Calculated properties

r2SCAN meta-GGA gives NaCa2Ga4 in Immm (-2.25% biaxial strain in the (100) plane) a longest distance from Ca to its first shell of neighbours of 4.117 Å and a strain normal to the (100) plane of 5.904 %.

HSE06 hybrid DFT gives Mg$_3$MnO$_4$ in Cmmm, No. 65 (remark: not the ground state; doubtful) a hole mass (harmonic mean over directions) of 1.606 m_e.

MS-PBEl predicts that TaNbCN in Cm (remark: doubtful: it includes the strain energy of another functional's geometry) has a formation energy of -0.74 eV per atom.

TM gives La$_2$GaAl$_2$Ge in P-6m2, No. 187 a density of states within about 0.2 eV of the Fermi level of 0.414 states/eV per atom.